DFT results

rev-vdW-DF2 run on α-cristobalite SiO2(101) with 4.9 F per nm², band of the Si-F stretch of F bonded to Si (mixed with the motion of the slab's own bonds; 8 modes per cell), simulation cell of 1.6 nm² (remark: such values missed their lab check in r2SCAN+rVV10) finished: harmonic wavenumber (intensity-weighted mean) = 940 cm-1
LAK + Landauer transport run on the (11-28)[1-100] symmetric tilt grain boundary in hcp Ru (remark: the same calculation in r2SCAN missed its lab check) finished: specific resistance = 0.754 fΩ m², mean electron reflection probability = 57.0 %, Landauer conductance per area = 0.7551 ×10¹⁵ S/m²
r2SCAN+rVV10 run on Si(110) with adsorbed H covering the rest of the surface, band of the bend of GeH bonded to Si (one mode per cell) at the reacting site after the step GeH3* → GeH* + H2(g) (at two bonded surface atoms (Si-GeH3 and Si-H)), simulation cell of 1.3 nm² (remark: not checked against measurements; this method's intensities are noisy on Si and Ge, and weak ones by twofold or more; the product may have lower forms) finished: infrared intensity (per cell, field normal to the surface) = 1.1 km/mol
DD-RSH-CAM run on rhombohedral PZT 50/50 (R3m), Hf-for-Pb substitution, site 3a, first coordination shell 9 × O, average site–O distance 2.77 Å (remark: a lower state may be missing) finished: emission width at 300 K (hole capture at charge +1) = 0.75 eV
PBE0-D3(BJ) on r2SCAN+rVV10 geometries run on InGaZnO4 with an amorphous structure, reaction Ga-O + H2 → Ga-H + H-O of one molecule with one Ga-O bond, at one 1.86 Å bond picked as typical, with the attacked Ga bonded to 4 O, and the leaving O to 2 Ga, 1 Zn and 1 In at angles of 83°, 98° and 116° to the bond (remark: the same calculation in r2SCAN+rVV10 missed its lab check on reaction energies; a learned potential made the glass; other bonds change too; the search is unsure in glasses with a metal; reducing the cations instead may be far more favourable; the attacked bond doesn't fully break) finished: reaction energy (from the free gas and the empty glass, negative if favourable) = 0.49 eV
GGA-PBEsol run on isolated Au adatom on W(110) (remark: the same calculation in r2SCAN+rVV10 missed its lab check on barriers) finished: hopping diffusion barrier in the easiest direction = 0.259 eV
optB88-vdW//rev-vdW-DF2 run on formation of C2H6* and Zn* from Zn(C2H5)* and H* on Ir(111) (remark: this method puts whole depositions too far uphill) finished: reaction energy (each species adsorbed separately) = -0.09 eV
transition-state theory on ωB97M-V//r2SCAN+rVV10 run on GaN(0001), with OH on three in four of the top Ga atoms and H2O on the rest, reaction SiMe3(NMe2) → SiC5H15N(H)* (in which the surface's O-H bond parts, with what it took from the surface in brackets; SiMe3(NMe2) = (dimethylamino)trimethylsilane), 1.05 nm² cell, gas at 10 Pa (remark: r2SCAN+rVV10 missed its lab check on sticking probabilities; no saddle was found; the polar slab has an unscreened field; the slab has a lower form) finished: log10 of the forward rate per site in s⁻¹, ignoring the reverse reaction (250 °C) = 4.3
harmonic transition-state theory on optB88-vdW//rev-vdW-DF2 run on F* + HI* → I* + HF* on Rh(111) (remark: the same calculation in rev-vdW-DF2 missed its lab check on barriers; no saddle, as the path falls straight to the products) finished: log10 of the backward rate constant in s⁻¹ (300 °C, per site at unit coverages) = -2.0
PBE0-D3(BJ)//ωB97X-D3(BJ) run on the gas-phase dissociative electron attachment e⁻ + iPr → CMe2 + H⁻, parent molecule: isopropyl radical (remark: not checked against measurements; a ground state's spin is unsure) finished: thermochemical threshold energy at 0 K = 3.94 eV
r2SCAN+rVV10 run on free-standing (101) slab of polar orthorhombic (Pca21) HfO2 with 8 cation layers, P ∥ c, 1 × (O → NH) per face, 36 Å² cell (remark: not checked against measurements; it may have no barrier to the lower form; sensitive to the arrangement of H; only metastable; the k-mesh can miss a band edge) finished: ionisation energy (polarization's positive face) = 4.37 eV, ionisation energy (polarization's negative face) = 6.23 eV, electron affinity (polarization's positive face) = 1.66 eV, electron affinity (polarization's negative face) = 3.52 eV, calculated band gap (counting any surface states) = 2.71 eV
detailed balance with unit sticking on rev-vdW-DF2 run on C2H2 adsorbed on Mo(111) (remark: this method missed its lab check on binding energies) finished: log10 of the desorption rate constant in s⁻¹ (200 °C) = -20.2, log10 of the desorption rate constant in s⁻¹ (300 °C) = -13.7, log10 of the desorption rate constant in s⁻¹ (400 °C) = -9.2